Calculated properties

ordered Cd0.6Zn0.4Te0.2Se0.8 [Cm, #8]
functional: HSE
density ρ: 5.488 g/cc
mean nearest-neighbour distance: 2.570 Å
lattice parameter a: 14.11 Å
b-axis length: 4.262 Å
lattice constant c: 10.50 Å
cell angle beta (conventional cell): 119.2 degrees

Zr3Pt2NiGe3 [Imm2]
functional: HSE
density ρ: 9.378 g/cc
mean nearest-neighbour distance: 2.578 Å
lattice parameter a: 4.278 Å
b-axis length: 12.82 Å
lattice constant c: 6.071 Å
mean interatomic distance between zirconium and its 10 nearest neighbouring atoms: 2.866 Å

Zr4CoRu3Si4 [P-1, #2]
functional: r²SCAN
density ρ: 7.344 g/cc
mean nearest-neighbour distance: 2.478 Å
lattice parameter a: 5.240 Å
b-axis length: 6.489 Å
lattice constant c: 6.513 Å
mean interatomic distance between cobalt and its 6 nearest neighbouring atoms: 2.471 Å

Li2MgSnSe3S [Pc, #7]
functional: r²SCAN
density ρ: 3.547 g/cc
mean nearest-neighbour distance: 2.465 Å
lattice parameter a: 6.685 Å
b-axis length: 7.153 Å
lattice constant c: 10.68 Å
cell angle beta (conventional cell): 128.7 degrees

ZnHg2SSe2 [Cmc2_1, #36]
functional: GGA-PBEsol
density ρ: 7.172 g/cc
mean nearest-neighbour distance: 2.443 Å
lattice parameter a: 12.49 Å
b-axis length: 7.194 Å
lattice constant c: 6.766 Å
mean interatomic distance between zinc and its 4 nearest neighbouring atoms: 2.390 Å

Bi2Sb4Se9 [P-1, #2]
functional: HSE06+D3
density ρ: 6.412 g/cc
mean nearest-neighbour distance: 2.804 Å
lattice parameter a: 7.024 Å
b-axis length: 7.026 Å
lattice constant c: 10.07 Å
mean interatomic distance between bismuth and its 6 nearest neighbouring atoms: 2.942 Å

ordered Mg0.5Cd0.25Zn0.25O [Cmmm, #65]
functional: GGA-PBEsol
density ρ: 5.733 g/cc
mean nearest-neighbour distance: 2.151 Å
lattice parameter a: 6.206 Å
b-axis length: 8.781 Å
lattice constant c: 3.087 Å
mean interatomic distance between cadmium and its 6 nearest neighbouring atoms: 2.271 Å

La3YSb3Bi [Immm, #71]
functional: r²SCAN
density ρ: 6.516 g/cc
mean nearest-neighbour distance: 3.213 Å
lattice parameter a: 6.505 Å
b-axis length: 6.510 Å
lattice constant c: 12.99 Å
mean interatomic distance between lanthanum and its 6 nearest neighbouring atoms: 3.261 Å

ordered K2.5Li0.5As [R-3m, #166]
functional: GGA-PBEsol
density ρ: 2.298 g/cc
mean nearest-neighbour distance: 3.059 Å
lattice parameter a: 5.662 Å
lattice constant c: 27.51 Å
average As nearest-neighbor distance: 2.459 Å

NiAl6 [P-1, #2]
functional: r²SCAN
density ρ: 3.453 g/cc
mean nearest-neighbour distance: 2.547 Å
mean interatomic distance between nickel and its 10 nearest neighbouring atoms: 2.527 Å

ordered Hf0.5Zr1.25Ti0.25CN [C2/m, #12]
functional: r²SCAN
density ρ: 8.251 g/cc
mean nearest-neighbour distance: 2.266 Å
lattice parameter a: 21.27 Å
b-axis length: 3.255 Å
lattice constant c: 5.633 Å
cell angle beta (conventional cell): 95.07 degrees

Zn3Ru2OsF18 [P3]
functional: GGA-PBEsol
density ρ: 5.000 g/cc
mean nearest-neighbour distance: 1.911 Å
lattice parameter a: 5.140 Å
lattice constant c: 13.51 Å
mean interatomic distance between osmium and its 6 nearest neighbouring atoms: 1.941 Å
mean interatomic distance between ruthenium and its 6 nearest neighbouring atoms: 1.924 Å

V2Co3Ni [C2, #5]
functional: r²SCAN
remark: doubtful
density ρ: 8.217 g/cc
mean nearest-neighbour distance: 2.480 Å
lattice parameter a: 4.318 Å
b-axis length: 7.669 Å
lattice constant c: 4.318 Å
cell angle beta (conventional cell): 107.5 degrees

Pd4Ag2Au [C2, #5]
functional: r²SCAN
density ρ: 12.47 g/cc
mean nearest-neighbour distance: 2.797 Å
lattice parameter a: 4.900 Å
b-axis length: 19.81 Å
lattice constant c: 4.902 Å
cell angle beta (conventional cell): 110.2 degrees

Na2MoCl2F4 [C2/m, #12]
functional: r²SCAN
density ρ: 2.885 g/cc
mean nearest-neighbour distance: 2.124 Å
lattice parameter a: 7.897 Å
b-axis length: 9.144 Å
lattice constant c: 6.006 Å
cell angle beta (conventional cell): 129.9 degrees

PdCu2Au2 [C2/m, #12]
functional: r²SCAN
density ρ: 14.14 g/cc
mean nearest-neighbour distance: 2.660 Å
lattice parameter a: 8.485 Å
b-axis length: 3.947 Å
lattice constant c: 5.921 Å
cell angle beta (conventional cell): 132.0 degrees